Q: What does RPBE//r2SCAN+rVV10 give for the reaction SnCl4(g) + H* → SnCl3* + HCl(g) (exchange with a surface group; the two bonds swap partners) at a surface Ge atom on H-covered Ge(001)-2×1 (2.56 nm² cell) (remark: not checked against measurements)?
A: The E_ads of the unreacted molecule (negative = bound) is 0.47 eV and the E(separated products) − E(separated reactants) is -0.06 eV.

Q: What does DFT-r2SCAN give for an O atom (bonded to 2 In and 1 Ga; 2.69 Å from the defect) at interstitial H (charge -1; as H on metal; nearest metals Ga at 1.6 Å, In at 2.0 Å, Zn at 3.0 Å, Ga at 3.1 Å and In at 3.5 Å) in amorphous In-Ga-Zn oxide (In:Ga:Zn = 2:3:1) (remark: not checked against measurements; a learned potential made the glass; usually not the lowest form at this charge; includes a lasting rearrangement of the glass; without the cell's charged background, about 0.2 eV higher per unit of positive charge; with the core hole its sign may differ)?
A: The ΔEB(O 1s, initial state) with respect to the pristine-film O average is -0.19 eV and the initial-state ΔBE(O 1s) vs. the same atom without the defect is -0.05 eV.

Task: estimate the ωB97X-D3(BJ) result for the transition state of the gas-phase protolysis Pt(MeCp)(CH3)3 + (CH3)3CNH2 → Pt((CH3)3CNH)(MeCp)(CH3)2 + CH4 (singlet pathway).
Answer: modulus of the imaginary frequency ω‡ 1462 cm^-1, d(Pt–H) of the additional bond between the reactants 1.94 angstrom, Mayer bond order for the additional inter-reactant Pt-H bond 0.12 and Hirshfeld group charge Q of the atoms originating from the first reactant 0.06 e

Task: estimate the r2SCAN ΔSCF on r2SCAN+rVV10 geometries result for a C atom (bonded to 3 H and O) of intact adsorbed MeOH on bare zinc-blende ZnS(110) (coverage 0.82 per nm²) (remark: its lab check passed, but had no case like this).
Answer: BE(C 1s) relative to E_vac of the surface prior to adsorption (single-line experimental calibration) 292.08 eV

Q: What does r2SCAN-D4/SMD//B3LYP-D4 give for the reaction Si(SiH₃)F₂-SiH₃ + F⁻ (Si-Si cleavage, aqueous, Si cluster model) (extra explicit waters: 2, etchant: 1 M, mechanism: associative) (remark: this method missed its lab check)?
A: The relative Gibbs energy of the pre-reactive complex (25 °C, separated reactants as zero) is 19.1 kJ mol⁻¹, the free energy of the Si–F bond-forming transition state TS1 relative to the isolated reactants at 25 °C is 19.8 kJ mol⁻¹, the relative Gibbs energy of intermediate 1 (adduct, 25 °C, separated reactants = 0) is -26.6 kJ mol⁻¹, the Gibbs energy of the second transition state relative to the separated reactants (Si-O forms and Si-Si breaks, 25 °C) is 32.4 kJ/mol, the relative free energy of the bond-cleaved second intermediate bearing a new group on its center (25 °C, sum of isolated reactants set to zero) is 25.0 kJ mol⁻¹ and the Gibbs free energy of TS3 (2 H transfers) relative to the separated reactants at 25 °C is 15.7 kJ mol⁻¹.

Task: estimate the r2SCAN with half a core hole result for an O atom (neighbours Ga at 1.84 Å (which has 4 O), Ga at 1.88 Å (4 O), In at 2.09 Å (6 O)) in amorphous InGaZnO4 (cooled at 3 K/ps) (defect-free, quenched sample 7, 1 eV broadening, energy scale calibrated to ZnO's measured peak) (remark: not checked against measurements; a learned potential made the glass).
Answer: O K-edge absorption cross section at the 1st of 3 peaks 1.14 Mb, X-ray absorption cross-section σ at the 2nd of 3 O K-edge peaks 0.47 Mb and σ_abs at the 3rd of 3 O K-edge peaks 0.47 Mb

Task: estimate the DFT-r2SCAN result for a V_O–F pair near the orthorhombic Hf₀.₅Zr₀.₅O₂(100)/amorphous SiO₂ heterointerface (within orthorhombic-phase Hf₀.₅Zr₀.₅O₂ at a distance of 1.8 Å from interface 1) (remark: one site in one model; the same calculation in HSE06 missed its lab check).
Answer: E(+1/0) − Ev, orthorhombic Hf₀.₅Zr₀.₅O₂ 4.31 eV

Task: estimate the DFT-HSE06 result for an O atom (bonded to 3 Al at 1.74 to 1.90 Å; 2.2 Å from the defect's centre; 3.0 Å into the amorphous Al2O3 from the interface at the Ga face (0001) of Al0.25Ga0.75N) at an O vacancy (charge 0; 3.6 Å into the amorphous Al2O3 from the interface at the Ga face (0001) of Al0.25Ga0.75N) in a stack of Al₂O₃ on (0001) Al₀.₂₅Ga₀.₇₅N (remark: one small model of the interface; the glass has partly ordered).
Answer: ground-state intrinsic atomic orbital (IAO) charge on the oxygen atom -0.91 e